Simulation summary

- 8.2 N atoms nm⁻² on initially bare CoSi$_{2}$(111) ending in a Si-Co-Si trilayer, 1.10 nm² cell: r2SCAN+rVV10 (remark: a rebuilt layer, which a real surface needn't reach; from a provisional projection) mean N-Si ICOHP for added N bonded to 3 Si -7.58 eV, ICOBI_avg (N–Si) for added N with 3 N–Si bonds 0.79